Simulation summary

Formula; Case; Theory; Remark; Result
hydroxylated monoclinic HfO2(-111) surface (2.3 terminal OH/nm², 2.3 bridging OH/nm²); "surface Hf atom (bonded to 6 O, and to Co of the adsorbate; 1.6 Å below the adsorbate-free surface's top heavy atom) beside intact adsorbed CoCp(CO)2, adsorbed at an areal density of 0.76/nm²"; r2SCAN ΔSCF on r2SCAN+rVV10 geometries; "its lab check passed, but had no case like this; a bond of the surface opens; less sure, as electrons probably drifted into a level that the hole pulls down; less sure for a transition metal in a compound"; "Hf 4f7/2 binding energy shift relative to the substrate peak 0.03 eV; Hf 4f7/2 final-state shift vs. the substrate line -0.22 eV"
tetragonal NiZn; -; rev-vdW-DF2; not checked against measurements; enthalpy of formation -0.26 eV atom⁻¹